{"formula": "GeSi2", "sg": "P3m1", "xc": "r2SCAN", "cell parameter a [Å]": 3.895, "lattice parameter c [Å]": 9.537, "crystal density [g/cc]": 3.413, "mean distance to the closest neighbouring atom [Å]": 2.375, "shortest Si–neighbor distance in the first coordination shell [Å]": 2.351, "maximum first-shell Si–neighbour separation r_max [Å]": 2.406}
{"formula": "SrPdBr6", "sg": "R-3m", "xc": "PET-MAD-S 1.6+D3(BJ) (machine-learned potential)", "remark": "doubtful: it relaxed to a cell whose proportions differ from the given one's by over 8%", "elastic tensor component C44 [GPa]": 25.28, "νH": 0.283, "longitudinal wave velocity of the polycrystalline aggregate [km s⁻¹]": 2.475, "transverse sound velocity vt of the polycrystalline aggregate [km s⁻¹]": 1.360, "elastic Debye temperature θD [K]": 144.0}
{"formula": "wurtzite zinc monoselenide", "case": "applied [11-20]–[1-100] shear of +5.4%", "xc": "PBEsol", "calculated lowest direct band-gap energy E_dir [eV]": 1.145, "experiment": "unstrained ZnSe (wurtzite, P63mc): band gap 2.8 eV"}
{"formula": "CsInS2", "sg": "R-3m", "xc": "LDA", "mean atomic volume [Å^3/atom]": 25}